DFT results

## orthorhombic Al1 Ga1 Se3 in No. 36
LDA results
direction-averaged hole mass m$_h$ (harmonic mean): 1.413 m0

## Mg5Rh4In in P4/mmm, (110) surface, 4.4 Å film
HISS results
calculated band gap: 0.00 eV